First-principles data

According to DFT (r2SCAN), Cd3HgZn3Te7 (space group R3m) has an energy of formation of -0.49 eV/atom.